Q: What does DFT (r2SCAN) give for Li_Ti at the unstable stacking fault along the 1/3[1̄21̄0] slip path on (101̄0) in Ti (titanium) [P6₃/mmc] (remark: not checked against measurements; this method probably overstates the magnetism)?
A: The segregation energy at the site closest to the fault plane (negative = bound) is 0.021 eV and the segregation energy at the lowest-energy site near the fault (negative = bound) is -0.169 eV.